## P1 Sb3 Se2 Y6 [No. 12]
r2SCAN+rVV10 results
mean Bader basin volume (Y): 16.3 Å³
mean Bader basin volume (Sb): 39.9 Å³
mean Bader basin volume (P): 32.9 Å³
mean Bader basin volume (Se): 33.1 Å³

## Cs4I2O9 [P63/mmc]
r2SCAN meta-GGA results
mean Bader basin volume (Cs): 35.8 Å³
mean Bader basin volume (I): 9.2 Å³
mean Bader basin volume (O): 17.0 Å³

## Al3 Pd2 Rh1 [No. 164]
r2SCAN meta-GGA results
mean Bader basin volume (Rh): 22.9 Å³
mean Bader basin volume (Pd): 21.1 Å³
mean Bader basin volume (Al): 6.1 Å³

## Ca2 Fe2 O7 [No. 227]
r2SCAN+U results
mean Bader basin volume (Ca): 11.0 Å³
mean Bader basin volume (Fe): 6.5 Å³
mean Bader basin volume (O): 12.5 Å³

## BaPd3Ge2 [P6/mmm]
r2SCAN meta-GGA results
mean Bader basin volume (Ba): 25.2 Å³
mean Bader basin volume (Pd): 20.3 Å³
mean Bader basin volume (Ge): 16.6 Å³

## Ru1 Ta1 Zn1 [No. 63]
r2SCAN meta-GGA results
mean Bader basin volume (Ta): 14.5 Å³
mean Bader basin volume (Ru): 19.4 Å³
mean Bader basin volume (Zn): 12.5 Å³

## O14 Sr5 V3 [No. 176]
r2SCAN meta-GGA results
mean Bader basin volume (Sr): 16.8 Å³
mean Bader basin volume (V): 7.5 Å³
mean Bader basin volume (O): 15.6 Å³

## La3Ni2Rh7 [R-3m]
r2SCAN meta-GGA results
mean Bader basin volume (La): 19.6 Å³
mean Bader basin volume (Ni): 12.3 Å³
mean Bader basin volume (Rh): 17.9 Å³